Simulation summary

## Ga2BSbAs2 (space group P3m1), (11-20) face, 7.8 Å slab
r2SCAN meta-GGA results
surface energy: 0.73 J/m2

## rutile GeO2 (space group P42/mnm), (100) surface, 11.1 Å film
r2SCAN meta-GGA results
surface energy: 1.23 J/m2

## Au6Ag (space group C2/m), (001) surface, 6.4 Å film
EAM (force field) results
surface energy: 1.29 J/m2

## AlN, (10-10) face, 8.1 Å slab
DFT (PBE) results
surface energy: 2.09 J/m2

## AlBN2 (space group P3m1), (11-20) face, 5.7 Å slab
DFT (PBEsol) results
surface energy: 0.90 J/m2

## Hf2NbN3 (space group Immm), (001) face, 19.0 Å slab
SevenNet-l3i5 (machine-learned potential) results
surface energy: 2.25 J/m2

## HgZn3S4 (space group P3m1), (11-20) surface, 5.8 Å film
DFT (PBEsol) results
surface energy: 0.38 J/m2

## cubic CoSe2 (space group Pa-3), (001) face, 5.8 Å slab
PET-OMat-S (machine-learned potential) results
surface energy: 0.34 J/m2

## CoCuSi4 (space group R-3m), (11-20) face, 5.8 Å slab
r2SCAN meta-GGA results
remark: doubtful: it includes the strain energy of another functional's geometry
surface energy: 1.43 J/m2

## MoFeP (space group Pnma), (010) face, 3.6 Å slab
MACE-MPA-0 (machine-learned potential) results
surface energy: 2.49 J/m2

## TaNbO5 (space group P21/m), (010) surface, 3.9 Å film
DFT (PBE) results
surface energy: 0.52 J/m2

## AlTaCSi (space group R3m), (11-20) surface, 7.6 Å film
AM05 results
remark: doubtful: it includes the strain energy of another functional's geometry
surface energy: 2.18 J/m2

## ordered In0.2Ga0.4Al0.4Sb (space group Imm2), (100) face, 4.5 Å slab
DFT (PBE) results
surface energy: 0.38 J/m2

## Ni3Sn3Bi (space group Cm), (010) face, 10.2 Å slab
DFT-LDA results
remark: doubtful: it includes the strain energy of another functional's geometry
surface energy: 1.18 J/m2

## chalcopyrite CuTlSe2, (110) face, 6.2 Å slab
PBE+D3(BJ) results
remark: doubtful: it includes the strain energy of another functional's geometry
surface energy: 0.50 J/m2

## CsPbBr3 (space group Pnma), (010) face, 4.5 Å slab
MACE-MPA-0 (machine-learned potential) results
surface energy: 0.12 J/m2